Calculated properties

Compound & Space group & Functional & Result \\
\hline
Mg2ScWO6 & P1 & r2SCAN+U & elastic constant (C11) 304 GPa; elastic constant (C12) 135 GPa; elastic constant (C13) 108 GPa; elastic constant (C22) 286 GPa; elastic constant (C23) 114 GPa; elastic constant (C33) 267 GPa \\
CuSeO4 & P-1 & r²SCAN & elastic constant (C24) -38.3 GPa; elastic constant (C25) -10.3 GPa; elastic constant (C26) 26.5 GPa; elastic constant (C34) -9.4 GPa; elastic constant (C35) -2.2 GPa; elastic constant (C36) 11.5 GPa \\
C2H7Cl2MnNO2 & C2/c & r2SCAN+U+rVV10 & elastic constant (C11) 51.1 GPa; elastic constant (C12) 14.0 GPa; elastic constant (C13) 15.5 GPa; elastic constant (C22) 70.3 GPa; elastic constant (C23) 15.9 GPa; elastic constant (C33) 29.4 GPa \\
Mg2Pd2Ga3 & C2/m & r²SCAN & elastic constant (C11) 136 GPa; elastic constant (C12) 59.2 GPa; elastic constant (C13) 57.4 GPa; elastic constant (C22) 175 GPa; elastic constant (C23) 80.1 GPa; elastic constant (C33) 150 GPa \\
beta-Sb2Te3 & - & r2SCAN+rVV10 & elastic constant (C44) 6.0 GPa; elastic constant (C55) 3.8 GPa; elastic constant (C66) 58.9 GPa; elastic constant (C15) 0.2 GPa; elastic constant (C25) 0.1 GPa; elastic constant (C35) 0.9 GPa \\
Cs2PtF6 & Fm-3m & r²SCAN & elastic constant (C11) 26.9 GPa; elastic constant (C12) 12.4 GPa; elastic constant (C44) 7.3 GPa \\
EuRu2Si2 & I4/mmm & r²SCAN & elastic constant (C11) 243 GPa; elastic constant (C12) 94.5 GPa; elastic constant (C13) 62.3 GPa; elastic constant (C33) 140 GPa; elastic constant (C44) 72.0 GPa; elastic constant (C66) 113 GPa \\
K2LiGaAs2 & Cmce & r²SCAN & elastic constant (C11) 71.9 GPa; elastic constant (C12) 14.9 GPa; elastic constant (C13) 10.1 GPa; elastic constant (C22) 40.2 GPa; elastic constant (C23) 15.6 GPa; elastic constant (C33) 65.8 GPa \\
CrAu6In & P4/mmm & r²SCAN & elastic constant (C11) 154 GPa; elastic constant (C12) 117 GPa; elastic constant (C13) 121 GPa; elastic constant (C33) 152 GPa; elastic constant (C44) 31.9 GPa; elastic constant (C66) 19.3 GPa \\
Rb2W2O7 & P2_1/c & r²SCAN & elastic constant (C46) -0.8 GPa \\
La4In3 & R-3 & r²SCAN & elastic constant (C11) 72.9 GPa; elastic constant (C12) 31.9 GPa; elastic constant (C13) 22.3 GPa; elastic constant (C33) 75.5 GPa; elastic constant (C44) 13.9 GPa; elastic constant (C14) -3.5 GPa \\
La2BiCuS5 & Pnma & r²SCAN & elastic constant (C44) 45.4 GPa; elastic constant (C55) 30.9 GPa; elastic constant (C66) 33.9 GPa \\
Heusler TbAu2In & - & r²SCAN & elastic constant (C11) 121 GPa; elastic constant (C12) 93.7 GPa; elastic constant (C44) 34.1 GPa \\
TaSb2 & C2/m & r²SCAN & elastic constant (C44) 105 GPa; elastic constant (C55) 76.7 GPa; elastic constant (C66) 69.1 GPa; elastic constant (C15) 5.5 GPa; elastic constant (C25) 14.6 GPa; elastic constant (C35) -10.4 GPa \\
Pb(OH)Cl & Pnma & r²SCAN & elastic constant (C11) 52.5 GPa; elastic constant (C12) 26.1 GPa; elastic constant (C13) 22.2 GPa; elastic constant (C22) 56.5 GPa; elastic constant (C23) 21.8 GPa; elastic constant (C33) 50.9 GPa \\
NiCo2O4 & Imma & r2SCAN+U & elastic constant (C11) 358 GPa; elastic constant (C12) 139 GPa; elastic constant (C13) 151 GPa; elastic constant (C22) 397 GPa; elastic constant (C23) 192 GPa; elastic constant (C33) 235 GPa \\
Li2NiO3 & C2/m & r2SCAN+U & elastic constant (C44) 64.1 GPa; elastic constant (C55) 70.8 GPa; elastic constant (C66) 115 GPa; elastic constant (C15) 3.4 GPa; elastic constant (C25) -0.7 GPa; elastic constant (C35) 1.2 GPa \\
Fe2Ga9 & P2_1/c & r²SCAN & elastic constant (C11) 137 GPa; elastic constant (C12) 60.7 GPa; elastic constant (C13) 24.9 GPa; elastic constant (C22) 124 GPa; elastic constant (C23) 70.0 GPa; elastic constant (C33) 163 GPa \\
BaPt3P2 & C2/m & r²SCAN & elastic constant (C46) -27.3 GPa \\
K4Ru2OCl10 & I4/mmm & r2SCAN+rVV10 & elastic constant (C11) 35.0 GPa; elastic constant (C12) 9.6 GPa; elastic constant (C13) 15.2 GPa; elastic constant (C33) 40.1 GPa; elastic constant (C44) 14.3 GPa; elastic constant (C66) 9.0 GPa \\
Al(OH)2I·2H2O & C2/c & r2SCAN+rVV10 & elastic constant (C46) -2.2 GPa \\
Y3MgAgAu2Ga2 & Amm2 & r²SCAN & elastic constant (C44) 36.4 GPa; elastic constant (C55) 50.2 GPa; elastic constant (C66) 55.8 GPa \\
tetragonal Cr2B & - & r²SCAN & elastic constant (C11) 560 GPa; elastic constant (C12) 180 GPa; elastic constant (C13) 204 GPa; elastic constant (C33) 530 GPa; elastic constant (C44) 224 GPa; elastic constant (C66) 231 GPa \\
FeScF5 & P21/c & r2SCAN+U & elastic constant (C44) 22.4 GPa; elastic constant (C55) 24.0 GPa; elastic constant (C66) 56.3 GPa; elastic constant (C15) -1.6 GPa; elastic constant (C25) 7.8 GPa; elastic constant (C35) -18.6 GPa \\